Simulation summary

formula; system; theory; remark; core-level Hf 4f7/2 binding-energy shift (relative to the substrate's own line) [eV]
monoclinic HfO2(001) after fluorination, with 7.6 F atoms/nm² in bridge sites; "surface Hf atom (bonded to 4 O and 2 F, and to Cl of the adsorbate; 1.1 Å below the adsorbate-free surface's top heavy atom) beside intact adsorbed HfCl4, coverage 0.95 per nm²"; PBEsol ΔSCF on r2SCAN+rVV10 geometries; "its lab check passed, but had no case like this; one of several forms of this termination; the surface is metastable, as it has a lower form; less sure for a transition metal in a compound"; 0.42